Calculated properties

Q: What does MS1 give for indium replacing tin (In_{Sn}) in Ga2SnI6 (No. 146) (1 out of 4)?
A: The total spin moment m_s of the cell is 0.999 μB and the maximum spin magnetic moment on a single atom is 0.312 μB.

Task: estimate the r²SCAN+rVV10 result for a (10-10)-oriented surface of Fe2Co (No. 164) (10.3 Å thick film).
Answer: net magnetic moment μ 2.48 Bohr magnetons per atom

Q: What does GGA-PBEsol give for VFe2Pt2 (No. 12) (remark: doubtful)?
A: The net magnetic moment μ is 0.90 Bohr magnetons per atom.

Task: estimate the r²SCAN+rVV10 result for lithium replacing copper (Li_{Cu}) in CuFeCoGe2 (No. 51) (doped with 12.5% lithium).
Answer: N(E) within ~0.4 eV of E_F 0.548 states/eV per atom

Q: What does MACE-MPA-0 (machine-learned potential) give for Fe substituting for Co in Ta9Co2S6 (P-62m) (1 in 4)?
A: The ΔE_sub is 0.24 eV.

Task: estimate the r²SCAN result for titanium replacing hafnium (Ti_{Hf}) in CuInHfO4 (No. 26) (1 out of 4).
Answer: spin polarization near E_F -25.26 % and maximum spin magnetic moment on a single atom 0.160 μB

Q: What does HSE give for a (110)-oriented surface of Rh2CuAl (No. 225) (6.3 Å thick film)?
A: The work function is 4.90 eV.

Task: estimate the r²SCAN result for As substituting for N (site 3 of 3) in Ti4VC2N3 (R3m) (1 in 12).
Answer: a 3.036 Å, c lattice constant 37.10 Å, doped-site bond distance d_avg, averaged over the 6 nearest neighbours 2.357 Å and volume change per atom 3.698 %

Q: What does DFT-LDA give for a nanosheet of InSnTe (No. 166) (2 layers thick)?
A: The ionisation energy is 4.98 eV.

Q: What does MVS give for platinum replacing nickel (Pt_{Ni}) in SrNiCuZn (No. 160) (1 out of 8)?
A: The N(E) within ~0.4 eV of E_F is 0.476 states/eV per atom.

Task: estimate the r²SCAN result for vanadium replacing platinum in fluorite-type PtAl2 (1 out of 8).
Answer: N(E) within ~0.4 eV of E_F 0.402 states/eV per atom, spin polarization near E_F -4.37 %, total spin moment m_s of the cell 4.402 μB and maximum spin magnetic moment on a single atom 3.019 μB

Q: What does GGA-PBEsol give for HgIn2PbBr4 (C2/m)?
A: The bulk modulus is 21 GPa.

Task: estimate the HSE result for a (11-20)-oriented surface of InAl3P2As2 (No. 160) (4.0 Å thick film).
Answer: surface energy σ 0.63 J m-2

Task: estimate the DD-r²SCANH result for a neutral missing lead atom (v_{Pb}) in CsPbI3 (No. 63) (calculated in a cell of 30 atoms) (remark: doubtful).
Answer: total spin moment m_s of the cell 2 μB

Task: estimate the r²SCAN result for a (11-20)-oriented surface of TlCoBiCl6 (No. 149) (13.4 Å thick film).
Answer: ionisation energy 6.18 eV

Task: estimate the HSE result for YSc2Zn (P4mm).
Answer: N(E) within ~0.4 eV of E_F 0.986 states/eV per atom

Task: estimate the GGA-PBEsol result for a (100)-oriented surface of CoTi2S4 (No. 12) (11.0 Å thick film).
Answer: net magnetic moment μ 0.12 Bohr magnetons per atom

Task: estimate the r²SCAN result for a neutral calcium-on-indium antisite (Ca_{In}) in CaCu4In (No. 216) (calculated in a cell of 24 atoms).
Answer: average outward breathing displacement of the defect's nearest neighbours 0.035 Å and greatest distance moved by any host atom 0.066 Å

Q: What does r²SCAN give for rhodium replacing silicon (Rh_{Si}) in Ta2Si (No. 140) (1 out of 8)?
A: The N(E) within ~0.4 eV of E_F is 0.553 states/eV per atom.

Task: estimate the r²SCAN+D3(BJ) result for In substituting for Si in SiS2 (P21/c) (6.25% In).
Answer: total spin moment m_s of the cell 1 μB and maximum spin magnetic moment on a single atom 0.173 μB

Q: What does HISS+SOC give for a (11-20)-oriented surface of MgScCu2Ga2 (No. 164) (8.5 Å thick film) (remark: doubtful: it includes the strain energy of another functional's geometry)?
A: The surface energy σ is 1.46 J m-2.

Q: What does GGA-PBEsol give for InAl4PAs4 (No. 8)?
A: The lowest zone-center optical phonon frequency (negative if imaginary) is 56.85 cm^-1.

Q: What does r²SCAN give for a (110)-oriented surface of V2MoCr (No. 123) (4.2 Å thick film)?
A: The average nearest-neighbor distance ⟨d_NN⟩ is 2.348 Å, the geometric slab thickness excluding atomic radii is 2.132 Å and the shortest interatomic distance is 2.291 Å.

Q: What does GGA-PBEsol give for a (10-10)-oriented surface of MgCu5 (No. 155) (7.8 Å thick film)?
A: The N(E) within ~0.2 eV of E_F is 0.336 states/eV per atom.

Task: estimate the r²SCAN result for Hg substituting for In in Cs2RbInI4 (P2/m) (1 in 4).
Answer: ΔE_sub 1.33 eV

Q: What does GGA-PBEsol give for a neutral Cu interstitial in TaVO5 (Pmc21) (28-atom cell) (remark: doubtful: it relaxed to a cell whose proportions differ from the given one's by over 8%)?
A: The total spin moment m_s of the cell is 1 μB and the maximum spin magnetic moment on a single atom is 0.284 μB.

Q: What does r²SCAN+D3(BJ) give for a (110)-oriented surface of YAg8 (No. 139) (6.2 Å thick film)?
A: The N(E) within ~0.2 eV of E_F is 0.370 states/eV per atom.

Task: estimate the HSE result for Zn substituting for Al in Cu2Al2S3Se (C2) (1 in 8).
Answer: theoretical max. energy gap near E_F 2.759 eV and theoretical electronic gap between occupied and empty levels 0.000 eV

Task: estimate the r²SCAN+SOC result for a (100)-oriented surface of YTiIr2Al (No. 119) (8.0 Å thick film).
Answer: N(E) within ~0.2 eV of E_F 0.762 states/eV per atom

Task: estimate the HSE result for a (001)-oriented surface of Fe6PtNi2 (No. 12) (10.5 Å thick film).
Answer: theoretical bandgap 0.00 eV

Task: estimate the PBEsol+D3(BJ) result for Mg6Se4TeS (No. 8).
Answer: conduction-band effective mass 0.20 m₀

Task: estimate the r²SCAN result for a neutral missing fluorine atom (v_{F}) (site 2 of 3) in Li2MoOF5 (No. 8) (calculated in a cell of 27 atoms).
Answer: average outward breathing displacement of the defect's nearest neighbours 0.177 Å and greatest distance moved by any host atom 0.244 Å